r2SCAN run on Cl segregated at the Σ3 (112)[1-10] symmetric tilt grain boundary in fcc Cu, area per solute atom of 0.63 nm² (remark: this method missed its lab check) finished: impurity segregation energy from substitutional solution in bulk copper, energetically most favourable site (negative if bound) = -0.67 eV